Simulation summary

Formula & Space group & Functional & Result \\
\hline
Tl3TcBr7 & Cm & DFT-HSE06 & calculated minimum vertical gap between the valence and conduction bands 2.13 eV \\
Hf2Zr & Cmcm & DFT-r2SCAN & absorptive part ε2 of the interband dielectric function averaged from 800 to 2500 nm 35 \\